| Formula | System | Method | Remark | Activation barrier from the separately adsorbed reactants [eV] |
|---|---|---|---|---|
| reaction Ru(hfac)2(CO)2* + H* → Ru(hfac)(CO)2* + Hhfac* on Ru(0001) | Hhfac: hexafluoroacetylacetone (enol), hfac: hexafluoroacetylacetonate | optB88-vdW//rev-vdW-DF2 | the same calculation in rev-vdW-DF2 missed its lab check; only an estimate, as no saddle converged | 1.91 |